{"formula": "OH/H-terminated GaAs(110) (one OH on each surface Ga, one H on each surface As)", "case": "loss peak (mostly the O-H stretch of OH bonded to Ga) in the infrared difference spectrum (after less before, reacting groups only, field normal to the surface, 20 cm-1 line width) of the step O-H* + SiMe3(NMe2) → O-SiMe3* + HNMe2, 1.4 nm² surface cell", "xc": "r2SCAN+rVV10", "remark": "not checked against measurements; the product may have lower forms", "infrared intensity lost (per cell, as that of one line of the same height) [km/mol]": 1.3}